O12PbSnSr8 [R-3] by MACE-MPA-0 (machine-learned potential) -> bulk modulus 83 GPa
Ag3Al4Zn4 [P-1] by PET-OMAD-S (machine-learned potential) -> bulk modulus 89 GPa
Si6TaVW [Fmm2] by PBEsol -> bulk modulus 202 GPa
LiRuO3 [C2/m] by r2SCAN -> bulk modulus 103 GPa
Al5Rh4Ru [P4/mmm] by PET-MAD-S 1.6 (machine-learned potential) -> bulk modulus 181 GPa
Bi2La3Sb2Y [Cmmm] by PET-OMat-S (machine-learned potential) -> bulk modulus 50 GPa
Nb4Cr2RuPd [Pm] by PET-OMat-S (machine-learned potential) -> bulk modulus 202 GPa
H2HfS2 [C2/m] by rev-vdW-DF2 -> bulk modulus 17 GPa
C2CdN2S2 [C2/c] by PBEsol -> bulk modulus 12 GPa
OSiSr3 [Imma] by MACE-MPA-0 (machine-learned potential) -> bulk modulus 50 GPa
Al3As5BGa [Imm2] by PBEsol -> bulk modulus 79 GPa
Cd3S2Te3Zn2 [R3m] by PET-MAD-S 1.6+D3(BJ) (machine-learned potential) -> bulk modulus 49 GPa
RuIr5Ga4 [P4/mmm] by SevenNet-l3i5 (machine-learned potential) -> bulk modulus 254 GPa
Ru3Sb2Ti2 [R3m] by SevenNet-0 (machine-learned potential) -> bulk modulus 163 GPa
C5Nb4V [C2/m] by MACE-MPA-0 (machine-learned potential) -> bulk modulus 314 GPa
Ba4Ca2PbS2Se6Sr [P1] by PET-MAD-S 1.6 (machine-learned potential) -> bulk modulus 45 GPa